Simulation summary

At the DFT (r2SCAN) level, the 197Au Mössbauer spectrum of CaAu4Cd2 in I4/mmm shows an Au quadrupole splitting of 1.26 mm/s, an EFG V_zz (Au) of 11.4 ×10²¹ V/m² and an asymmetry parameter of the electric field gradient at Au of 0.49.
At the DFT (r2SCAN) level, the 197Au Mössbauer parameters of Au₂Zn₇ in P-3m1, No. 164 shows an Au quadrupole splitting of -0.01 mm/s.
At the r²SCAN+rVV10 level, the 197Au Mössbauer parameters of MnAu₃Te₄ in P-43m, No. 215 shows an Au quadrupole splitting of -0.29 mm/s, an EFG V_zz (Au) of -2.73 ×10²¹ V/m² and an asymmetry parameter of the electric field gradient at Au of 0.00.
At the r²SCAN+rVV10 level, the 197Au Mössbauer parameters of EuGdAuTe₃ in P2₁/m, No. 11 shows an Au quadrupole splitting of 1.03 mm/s, an EFG V_zz (Au) of 9.24 ×10²¹ V/m² and an asymmetry parameter of the electric field gradient at Au of 0.56.
At the DFT (r2SCAN) level, the 197Au Mössbauer parameters of ScMgAuSn in Pmmm, No. 47 shows an Au quadrupole splitting of 0.83 mm/s, an EFG V_zz (Au) of 7.87 ×10²¹ V/m² and an asymmetry parameter of the electric field gradient at Au of 0.05.
According to DFT (r2SCAN), the 193Ir Mössbauer parameters of Nb₂VIr in P4₂/mmc, No. 131 has an Ir quadrupole splitting of -0.57 mm/s, an EFG V_zz (Ir) of -3.65 ×10²¹ V/m² and an asymmetry parameter of the electric field gradient at Ir of 0.21.
At the DFT (r2SCAN) level, the 197Au Mössbauer spectrum of HfZrPd2Au2In2 in P-4m2 shows an Au quadrupole splitting of 0.05 mm/s.
At the DFT (r2SCAN) level, the 193Ir Mössbauer parameters of LaIrPtIn₅ in Imm2, No. 44 shows an Ir quadrupole splitting of 0.76 mm/s, an EFG V_zz (Ir) of 4.83 ×10²¹ V/m² and an asymmetry parameter of the electric field gradient at Ir of 0.32.
According to DFT (r2SCAN), the 193Ir Mössbauer spectrum of Zr3Fe8Ir in R3m has an Ir quadrupole splitting of -0.12 mm/s, an EFG V_zz (Ir) of -0.77 ×10²¹ V/m² and an asymmetry parameter of the electric field gradient at Ir of 0.00.
At the DFT (r2SCAN) level, the 197Au Mössbauer parameters of NaAuGa₃ in I4mm, No. 107 shows an Au quadrupole splitting of -2.06 mm/s, an EFG V_zz (Au) of -19.4 ×10²¹ V/m² and an asymmetry parameter of the electric field gradient at Au of 0.00.
At the DFT (r2SCAN) level, the 193Ir Mössbauer parameters of Ti₂IrPdCu₂Ga₂ in P-4m2, No. 115 shows an Ir quadrupole splitting of 0.17 mm/s, an EFG V_zz (Ir) of 1.10 ×10²¹ V/m² and an asymmetry parameter of the electric field gradient at Ir of 0.00.
According to DFT (r2SCAN), the 197Au Mössbauer parameters of Ca₃Au₂Pb₃ in P-62m, No. 189 has an Au quadrupole splitting of 3.44 mm/s, an EFG V_zz (Au) of 32.4 ×10²¹ V/m² and an asymmetry parameter of the electric field gradient at Au of 0.00.
According to DFT (r2SCAN), the 193Ir Mössbauer parameters of CaRh₂IrC in P4/mmm, No. 123 has an Ir quadrupole splitting of -2.46 mm/s, an EFG V_zz (Ir) of -16.0 ×10²¹ V/m² and an asymmetry parameter of the electric field gradient at Ir of 0.00.
According to r²SCAN+rVV10, the 193Ir Mössbauer parameters of iridium ditelluride in P-3m1, No. 164 has an Ir quadrupole splitting of 0.84 mm/s, an EFG V_zz (Ir) of 5.45 ×10²¹ V/m² and an asymmetry parameter of the electric field gradient at Ir of 0.00.
According to DFT (r2SCAN), the 193Ir Mössbauer parameters of LaY₂Mg₃Ir₂Pd in Amm2, No. 38 has an Ir quadrupole splitting of 3.08 mm/s, an EFG V_zz (Ir) of 17.9 ×10²¹ V/m² and an asymmetry parameter of the electric field gradient at Ir of 0.85.
At the DFT (r2SCAN) level, the 197Au Mössbauer spectrum of Au2CuSi in Imm2 shows an Au quadrupole splitting of -2.03 mm/s, an EFG V_zz (Au) of -19.0 ×10²¹ V/m² and an asymmetry parameter of the electric field gradient at Au of 0.21.
According to DFT (r2SCAN), the 197Au Mössbauer parameters of La₂Pd₄AuGe₃ in P-4m2, No. 115 has an Au quadrupole splitting of 1.58 mm/s, an EFG V_zz (Au) of 14.9 ×10²¹ V/m² and an asymmetry parameter of the electric field gradient at Au of 0.00.
At the DFT (r2SCAN) level, the 193Ir Mössbauer parameters of VCrIrPt in Pmmm, No. 47 shows an Ir quadrupole splitting of 1.05 mm/s, an EFG V_zz (Ir) of 5.98 ×10²¹ V/m² and an asymmetry parameter of the electric field gradient at Ir of 0.95.
According to DFT (r2SCAN), the 197Au Mössbauer spectrum of Ag5Au in P-62m has an Au quadrupole splitting of 0.09 mm/s, an EFG V_zz (Au) of 0.87 ×10²¹ V/m² and an asymmetry parameter of the electric field gradient at Au of 0.00.
According to DFT (r2SCAN), the 193Ir Mössbauer parameters of Ca₂IrZn₃Ge₄ in P-4m2, No. 115 has an Ir quadrupole splitting of -1.55 mm/s, an EFG V_zz (Ir) of -10.0 ×10²¹ V/m² and an asymmetry parameter of the electric field gradient at Ir of 0.00.
According to r²SCAN+rVV10, the 197Au Mössbauer spectrum of Rb2AuVSe4 in Fddd has an Au quadrupole splitting of -1.25 mm/s, an EFG V_zz (Au) of -11.7 ×10²¹ V/m² and an asymmetry parameter of the electric field gradient at Au of 0.15.
According to r²SCAN+rVV10, the 197Au Mössbauer parameters of Mg₂AuInSe₄ in I-42m, No. 121 has an Au quadrupole splitting of 0.28 mm/s, an EFG V_zz (Au) of 2.68 ×10²¹ V/m² and an asymmetry parameter of the electric field gradient at Au of 0.00.
At the r²SCAN+rVV10 level, the 197Au Mössbauer parameters of Cs₆Au₂IBr₃ in C2/m, No. 12 shows an Au quadrupole splitting of 0.09 mm/s, an EFG V_zz (Au) of 0.77 ×10²¹ V/m² and an asymmetry parameter of the electric field gradient at Au of 0.79.
At the DFT (r2SCAN) level, the 193Ir Mössbauer parameters of Ti₃Ir₂Au in P4/mmm, No. 123 shows an Ir quadrupole splitting of 0.76 mm/s, an EFG V_zz (Ir) of 4.92 ×10²¹ V/m² and an asymmetry parameter of the electric field gradient at Ir of 0.00.